Computed values

Calculations on vacancy-assisted Os migration in cubic AlNi [#221] (replacing nickel, with a nickel-site vacancy as its partner) with r2SCAN yield a magnetic moment of Os at the transition state of 0 μB, a relaxation volume ΔV_rel at the transition state of 4.6 Å^3, a minimum Os-Ni distance at the transition state of 2.48 Å and a minimum Os-Al distance at the transition state of 2.48 Å.